We ran rev-vdW-DF2 on LuCoC (space group P42/mmc) and found that its magnetic moment per atom is 0.13 μB/atom.
We ran PBEsol on RuCoAl (space group Cmcm) and found that its magnetic moment per atom is 0.63 μB/atom.
We ran PBEsol on NiS2 (space group Pa-3) (on the lattice of AgS2) and found that its magnetic moment per atom is 0.32 μB/atom.
When Heusler TiCo2Ge is calculated with PBEsol+SOC, the magnetic moment per atom is 0.50 μB/atom. In experiments on TiCo2Ge (Fm-3m), the saturation moment per atom is 0.485 μB (L2_1).
When CrPdFe3Ni (space group R3m) is calculated with PBEsol (remark: doubtful: the cells may be in different spin or electronic states, so their differences needn't come from the stated change), the magnetic moment per atom is 0.75 μB/atom.
When WFe3 (space group Pm-3m) is calculated with PBEsol, the magnetic moment per atom is 0.44 μB/atom.
We ran PBEsol on CsLi2CeCl6 (space group R-3) and found that its magnetic moment per atom is 0.10 μB/atom.
We ran LDA on omega-elemental iron and found that its magnetic moment per atom is 2.36 μB/atom. In experiments on Fe (Im-3m), the saturation moment per atom is 2.221 μB (0 K).